Computed values

With PBE, we obtain for a (100)-oriented surface of monoclinic CoNiSi4 (C2/m, no. 12) (thickness t = 18.5 Å) (remark: doubtful: it includes the strain energy of another functional's geometry) a specific surface energy of 1.29 J/m^2. With PBEsol, we obtain for a (110)-oriented surface of B3 aluminum phosphide (thickness t = 9.7 Å) a specific surface energy of 1.00 J/m^2. With BLYP, we obtain for a (001)-oriented surface of scheelite-type silver perrhenate (thickness t = 8.7 Å) (remark: doubtful: it includes the strain energy of another functional's geometry) a specific surface energy of 0.07 J/m^2. Calculations on the (11-20) surface of Ca2SeTe (R3m) (4.7 Å film) with PET-OMat-S+D3(BJ) (machine-learned potential) yield a specific surface energy of 0.47 J/m^2. Calculations on a (010)-oriented surface of monoclinic Ti5Nb (Cm, no. 8) (thickness t = 5.7 Å) with MACE-MPA-0 (machine-learned potential) yield a specific surface energy of 1.80 J/m^2. Calculations on the (11-20) surface of NbMoB4 (P6/mmm) (9.2 Å film) with PBE (remark: doubtful: it includes the strain energy of another functional's geometry) yield a specific surface energy of 2.33 J/m^2. Experimentally, InP (F-43m) has a surface energy of 0.86 J/m² ((110) face, fracture surface energy). Calculations on a (10-10)-oriented surface of WZ indium phosphide (thickness t = 3.6 Å) with PBE yield a specific surface energy of 0.40 J/m^2. With PBEsol, we obtain for a (100)-oriented surface of rutile vanadium dioxide (P42/mnm, no. 136) (thickness t = 9.1 Å) (remark: doubtful) a specific surface energy of 0.68 J/m^2. With LDA, we obtain for a (110)-oriented surface of tetragonal CoAgAl2 (P4/mmm, no. 123) (thickness t = 6.0 Å) (remark: doubtful: it includes the strain energy of another functional's geometry) a specific surface energy of 1.76 J/m^2. Calculations on a (101)-oriented surface of tetragonal bismuth oxyselenide (I4/mmm, no. 139) (thickness t = 11.2 Å) with PBE+D4 yield a specific surface energy of 0.71 J/m^2. As measured, TiO2 (rutile, P42/mnm) has a mean surface energy of 2.2 J/m² (surface enthalpy). With PBE, we obtain for the (110) surface of rutile TiO2 (P42/mnm) (6.4 Å film) (remark: doubtful: it includes the strain energy of another functional's geometry) a specific surface energy of 0.22 J/m^2. With PBEsol, we obtain for a (11-20)-oriented surface of rhombohedral WTi3C4 (R-3m, no. 166) (thickness t = 6.1 Å) a specific surface energy of 3.60 J/m^2.